Simulation summary

[r2SCAN+rVV10] Y3AlSb4 (P3m1), no spin: D_calc = 5.49 g/cm3, E_coh = 4.55 eV atom⁻¹, total DOS at the Fermi energy = 0.182 per eV per atom
[r²SCAN] Mg4Hf3V2N9 (C2/m): D_calc = 7.57 g/cm3, energy relative to competing phases = 68 meV atom⁻¹, E_coh = 5.83 eV atom⁻¹, total DOS at the Fermi energy = 0.05 per eV per atom
[r2SCAN+U+rVV10] MnSeO3 (Pnma): D_calc = 4.95 g/cm3
[r²SCAN] ZnGa2SiO6 (P2/m): D_calc = 5.29 g/cm3, energy relative to competing phases = 58 meV atom⁻¹, E_coh = 5.14 eV atom⁻¹
[r2SCAN+rVV10] CuCoAuSe3 (P21/c): D_calc = 8.86 g/cm3, energy relative to competing phases = 65 meV atom⁻¹, E_coh = 3.70 eV atom⁻¹, total DOS at the Fermi energy = 0.27 per eV per atom
[r²SCAN] Fe5Pd (P4/nmm): D_calc = 8.63 g/cm3, energy relative to competing phases = 1 meV atom⁻¹, E_coh = 4.62 eV atom⁻¹, total DOS at the Fermi energy = 0.68 per eV per atom
[r²SCAN] ScRhIr5SnB (Imm2): D_calc = 15.87 g/cm3, E_coh = 6.57 eV atom⁻¹, total DOS at the Fermi energy = 0.36 per eV per atom
[r2SCAN+rVV10] V2AlAs3 (Cm): D_calc = 6.27 g/cm3, energy relative to competing phases = 260 meV atom⁻¹, E_coh = 4.19 eV atom⁻¹, total DOS at the Fermi energy = 0.34 per eV per atom
[r²SCAN] VMnIn2 (P4/mbm): D_calc = 7.51 g/cm3, energy relative to competing phases = 103 meV atom⁻¹, E_coh = 3.20 eV atom⁻¹, total DOS at the Fermi energy = 0.35 per eV per atom
[r²SCAN] NiPt (I41/amd): D_calc = 16.03 g/cm3, energy relative to competing phases = 39 meV atom⁻¹, E_coh = 5.26 eV atom⁻¹, total DOS at the Fermi energy = 1.05 per eV per atom
[r²SCAN] Be3In2O4 (P-421m): D_calc = 5.12 g/cm3, energy relative to competing phases = 57 meV atom⁻¹, E_coh = 5.33 eV atom⁻¹, total DOS at the Fermi energy = 0.05 per eV per atom
[BEEF-vdW] CuAl3Te5 (P1): D_calc = 4.64 g/cm3